{"compound": "Se₀.₃₉Ge₀.₃₂Te₀.₂₉ glass", "method": "r²SCAN+rVV10", "remark": "a learned potential made the glass", "electronic dielectric constant": 9.37, "static dielectric constant": 15.5}
{"compound": "hafnium aluminum lanthanum oxynitride glass (Hf₀.₅Al₀.₂₅La₀.₂₅O₁.₄₇₆N₀.₁₈₂)", "method": "r²SCAN+rVV10", "remark": "a learned potential made the glass", "electronic dielectric constant": 4.28, "static dielectric constant": 20.5}
{"compound": "amorphous Al34Ba30La28Si8 oxide", "method": "r²SCAN+rVV10", "remark": "a learned potential made the glass", "electronic dielectric constant": 3.32, "static dielectric constant": 15.7}
{"compound": "amorphous Si50Sr27Al23 oxide", "method": "r²SCAN+rVV10", "remark": "a learned potential made the glass", "electronic dielectric constant": 2.54, "static dielectric constant": 7.53}
{"compound": "ZrGeTeOx glass (Zr:Ge:Te = 67:5:28)", "method": "r²SCAN+rVV10", "remark": "a learned potential made the glass", "electronic dielectric constant": 4.53, "static dielectric constant": 20.4}
{"compound": "Ta₀.₅₂Al₀.₄₈Ox glass", "method": "r²SCAN+rVV10", "remark": "a learned potential made the glass", "electronic dielectric constant": 3.66, "static dielectric constant": 13.0}
{"compound": "amorphous Ge12Se88", "method": "r²SCAN+rVV10", "remark": "a learned potential made the glass", "electronic dielectric constant": 6.78, "static dielectric constant": 8.40}
{"compound": "Sb₀.₄₁Te₀.₃₁Se₀.₂₈ glass", "method": "r²SCAN+rVV10", "remark": "a learned potential made the glass", "electronic dielectric constant": 16.3, "static dielectric constant": 44.6}
{"compound": "Te₀.₇₃As₀.₁₆Ge₀.₁₁ glass", "method": "r²SCAN+rVV10", "remark": "a learned potential made the glass", "electronic dielectric constant": 17.0, "static dielectric constant": 29.6}
{"compound": "amorphous Sn62Al38 oxide", "method": "r²SCAN+rVV10", "remark": "a learned potential made the glass", "electronic dielectric constant": 3.87, "static dielectric constant": 13.1}
{"compound": "amorphous Si93Al7 oxynitride with 93% N", "method": "r²SCAN+rVV10", "remark": "a learned potential made the glass", "electronic dielectric constant": 4.04, "static dielectric constant": 8.34}
{"compound": "tin indium oxide glass (In/(Sn+In) = 0.43)", "method": "r²SCAN+rVV10", "remark": "a learned potential made the glass", "electronic dielectric constant": 4.36, "static dielectric constant": 15.1}
{"compound": "silicon lanthanum aluminum oxynitride glass (Si₀.₆₁La₀.₃₄Al₀.₀₅O₁.₃₃₅N₀.₃₁₃)", "method": "r²SCAN+rVV10", "remark": "a learned potential made the glass", "electronic dielectric constant": 3.36, "static dielectric constant": 12.9}
{"compound": "amorphous Al62Ti38 oxide", "method": "r²SCAN+rVV10", "remark": "a learned potential made the glass", "electronic dielectric constant": 3.91, "static dielectric constant": 16.8}
{"compound": "Hf₀.₇Zr₀.₁₉Nb₀.₁₁Ox glass", "method": "r²SCAN+rVV10", "remark": "a learned potential made the glass", "electronic dielectric constant": 4.61, "static dielectric constant": 21.6}
{"compound": "SiNH glass (atomic ratio Si:N:H = 48:47:5, density 2.860 g/cm³)", "method": "r²SCAN+rVV10", "remark": "a learned potential made the glass", "electronic dielectric constant": 5.92, "static dielectric constant": 10.2}
{"compound": "Zn₀.₃Ga₀.₂₉In₀.₂₂Zr₀.₁₉Ox glass", "method": "r²SCAN+rVV10", "remark": "a learned potential made the glass", "electronic dielectric constant": 4.02, "static dielectric constant": 16.0}
{"compound": "In₀.₄₃Ge₀.₂₂Sn₀.₁₉Si₀.₁₆Ox glass", "method": "r²SCAN+rVV10", "remark": "a learned potential made the glass", "electronic dielectric constant": 3.67, "static dielectric constant": 12.1}
{"compound": "amorphous In46Ga28Zn20Zr6 oxide", "method": "r²SCAN+rVV10", "remark": "a learned potential made the glass", "electronic dielectric constant": 4.18, "static dielectric constant": 15.7}
{"compound": "Te₀.₆₇Ge₀.₂₆Si₀.₀₇ glass", "method": "r²SCAN+rVV10", "remark": "a learned potential made the glass", "electronic dielectric constant": 13.7, "static dielectric constant": 23.1}
{"compound": "silicon aluminum boron oxynitride glass (Si₀.₅₆Al₀.₂₄B₀.₂O₀.₇₂₉N₀.₇₀₁)", "method": "r²SCAN+rVV10", "remark": "a learned potential made the glass", "electronic dielectric constant": 3.09, "static dielectric constant": 6.92}
{"compound": "silicon boron oxynitride glass (Si₀.₈B₀.₂O₀.₇₀₆N₀.₇₉₆)", "method": "r²SCAN+rVV10", "remark": "a learned potential made the glass; the cells have voids", "electronic dielectric constant": 3.06, "static dielectric constant": 5.85}
{"compound": "silicon strontium oxynitride glass (Si₀.₉₅Sr₀.₀₅O₀.₈₁₈N₀.₇₅₅)", "method": "r²SCAN+rVV10", "remark": "a learned potential made the glass", "electronic dielectric constant": 3.07, "static dielectric constant": 6.74}
{"compound": "silicon zirconium oxynitride glass (Si₀.₈₆Zr₀.₁₄O₀.₅₁₁N₀.₉₉₂)", "method": "r²SCAN+rVV10", "remark": "a learned potential made the glass", "electronic dielectric constant": 3.96, "static dielectric constant": 9.25}
{"compound": "amorphous Hf57Si35Sr8 oxide", "method": "r²SCAN+rVV10", "remark": "a learned potential made the glass", "electronic dielectric constant": 3.44, "static dielectric constant": 12.2}
{"compound": "amorphous Ta58Ga42 oxide", "method": "r²SCAN+rVV10", "remark": "a learned potential made the glass", "electronic dielectric constant": 3.90, "static dielectric constant": 16.0}
{"compound": "amorphous Sb40P9Se51", "method": "r²SCAN+rVV10", "remark": "a learned potential made the glass", "electronic dielectric constant": 12.1, "static dielectric constant": 31.8}
{"compound": "amorphous Ge23Sb11Se42S24", "method": "r²SCAN+rVV10", "remark": "a learned potential made the glass", "electronic dielectric constant": 6.20, "static dielectric constant": 9.91}
{"compound": "amorphous Hf87Zr13 oxide", "method": "r²SCAN+rVV10", "remark": "a learned potential made the glass", "electronic dielectric constant": 4.40, "static dielectric constant": 19.9}
{"compound": "amorphous Ta60Ti40 oxide", "method": "r²SCAN+rVV10", "remark": "a learned potential made the glass", "electronic dielectric constant": 4.85, "static dielectric constant": 25.5}
{"compound": "Te₀.₅Ga₀.₃Ge₀.₁₄As₀.₀₆ glass", "method": "r²SCAN+rVV10", "remark": "a learned potential made the glass", "electronic dielectric constant": 13.6, "static dielectric constant": 20.3}
{"compound": "amorphous Hf40Si34Al26 oxynitride with 50% N", "method": "r²SCAN+rVV10", "remark": "a learned potential made the glass", "electronic dielectric constant": 4.46, "static dielectric constant": 14.9}